{"compound": "shorted MIM capacitor with a wurtzite AlN(0001) dielectric and Ir(110) electrodes", "system": "8 cation planes in the film, lattice mismatch taken up by straining the fcc iridium, sharp-interface monodomain model", "method": "LDA on r2SCAN+rVV10 geometries", "remark": "not checked against measurements", "out-of-plane E-field in the film (negative if depolarizing) [MV/cm]": -2.8}
{"compound": "a shorted capacitor of polar (Pca21) Hf0.5Zr0.5O2 (001) between W(110) electrodes", "system": "8 cation planes thick, ordered alloy, bcc W strained to fit the film, abrupt single-domain model, polarization counted from cubic fluorite, with 1/2 O removed and 1/2 N added for each outermost cation at its top interface, polarized toward the top interface", "method": "RPBE on r2SCAN+rVV10 geometries", "remark": "not checked against measurements", "out-of-plane E-field in the film (negative if depolarizing) [MV/cm]": -1.5}
{"compound": "W(110)/P21/c-HfO₂(001)/W(110) heterostructure in short circuit", "system": "8 cation planes thick, clamped to the polar phase's lattice, twofold axis a along the polar phase's long axis, bcc W strained to fit the film, abrupt single-domain model", "method": "TASK on r2SCAN+rVV10 geometries", "remark": "not checked against measurements", "OOP electric field magnitude in the film [MV/cm]": 0.1}
{"compound": "short-circuited SrIrO₃(001)/wurtzite AlN(0001)/SrIrO₃(001) capacitor with SrO-terminated electrodes", "system": "8 cation layers thick, cubic perovskite SrIrO₃ strained to match the film, single domain with abrupt interfaces", "method": "TASK on r2SCAN+rVV10 geometries", "remark": "not checked against measurements; an electrode reconstructed; carriers spilled into the film in r2SCAN+rVV10, so barriers and fields reflect a pinned band edge, not the interface", "out-of-plane E-field in the film (negative if depolarizing) [MV/cm]": -19.5}
{"compound": "ferroelectric Pca2_1 Hf₀.₅Zr₀.₅O₂(111) film sandwiched between Ru(0001) electrodes under short-circuit conditions", "system": "cation-ordered monodomain film of 6 cation layers, hcp Ru strained to the film lattice, sharp interfaces, P relative to cubic fluorite, top interface with 1/2 excess H per terminal cation, P toward the bottom electrode", "method": "TASK on r2SCAN+rVV10 geometries", "remark": "not checked against measurements", "out-of-plane E-field in the film (negative if depolarizing) [MV/cm]": 0.7}
{"compound": "ferroelectric Pca2_1 Hf₀.₅Zr₀.₅O₂(001) film sandwiched between Mo(110) electrodes under short-circuit conditions", "system": "8 cation planes thick, ordered alloy, bcc Mo strained to fit the film, abrupt single-domain model, polarization counted from cubic fluorite, with 1 O added for each outermost cation at its top interface, polarized toward the top interface", "method": "r2SCAN+rVV10", "remark": "not checked against measurements", "out-of-plane E-field in the film (negative if depolarizing) [MV/cm]": -0.1}
{"compound": "shorted SrMoO₃(001)/PbTiO₃(001)/SrMoO₃(001) MFM stack (tetragonal P4mm ferroelectric, SrO electrode termination)", "system": "single-domain TiO₂-terminated slab, 17 cation layers thick, cubic perovskite SrMoO₃ constrained to the slab's in-plane lattice, abrupt contacts", "method": "RPBE on r2SCAN+rVV10 geometries", "remark": "not checked against measurements; sensitive to the k-mesh; carriers spilled into the film in r2SCAN+rVV10, so barriers and fields reflect a pinned band edge, not the interface", "out-of-plane E-field in the film (negative if depolarizing) [MV/cm]": -3.1}
{"compound": "shorted FeCAP made of (001)-oriented Pca21 Hf₀.₅Zr₀.₅O₂ and (111)-oriented, titanium-terminated TiN electrodes", "system": "thickness 8 cation planes, ordered alloy, NaCl-type TiN strained to the film, abrupt single-domain model, cubic fluorite as the polarization reference, top interface with 1/2 additional N per outermost cation, polarization down (away from the top)", "method": "RPBE on r2SCAN+rVV10 geometries", "remark": "not checked against measurements; the film became distorted at an interface", "out-of-plane E-field in the film (negative if depolarizing) [MV/cm]": -3.4}